When OH(ads) → H(ads) + O(ads) on Ir(111) with 5.8 O atoms per nm² preadsorbed (supercell area of 1.03 nm²) is calculated with harmonic transition-state theory on RPBE//rev-vdW-DF2 (remark: the barrier may be too high, as the path starts above the reactants' lowest state), the log10 of the forward rate coefficient in s⁻¹ at 200 °C is -2.1, the log10 of the forward rate coefficient in s⁻¹ at 300 °C is 0.5, the log10 of the forward rate coefficient in s⁻¹ at 400 °C is 2.3 and the log10 of the reverse reaction rate per site in s⁻¹ at unit coverages and 300 °C is 3.7.
When nitrogen substituting for oxygen (NO) in m-hafnium oxide (charge 0, spin 1/2, on the O site with 3 Hf at a mean 2.08 Å, about C1 symmetry, nucleus: N with 3 Hf at 2.10 to 2.18 Å, part of the defect and with the most spin) is calculated with DFT-HSE06 (remark: this charge is never the stable one), the Np↑ − Np↓ in the atom's PAW sphere is 0.509 electrons.